(101) surface of α-cristobalite SiO₂ with 4.9 Q³ silanols/nm², band of the rock of CH3 bonded to C (mixed with the rock of CH3 bonded to N; the highest in wavenumber of 3 such; 5 modes per cell) at the reacting site after the step O-H* + Hf(NEtMe)4 → O-Hf(NEtMe)3* + HNEtMe, cell area 1.6 nm² | r2SCAN+rVV10 (remark: the product may have lower forms) | share of the named motion in the band: 36 %
otherwise unpassivated Si(001)-2×1 surface, band of the bend of SiH bonded to Ge and two Si (mixed with the bend of SiH bonded to three Si; the higher in wavenumber of 2 such; one mode per cell) at the reacting site after the step SiH2* → SiH* + H* (bridging neighbouring atoms of two dimers in one row (Si and Ge)), cell area 2.4 nm² | r2SCAN+rVV10 (remark: the product may have lower forms) | share of the named motion in the band: 66 %